DFT results

Q: What does HSE06 give for Ca2HgGe [Fm-3m]?
A: The lowest optical phonon at the zone centre (negative if imaginary) is 60.77 cm⁻¹.

Q: What does r2SCAN give for ordered YSb0.2As0.8 [Immm] (constrained to the Sc5SbAs4 lattice) (remark: without LO-TO splitting)?
A: The highest zone-center phonon frequency is 289 cm-1.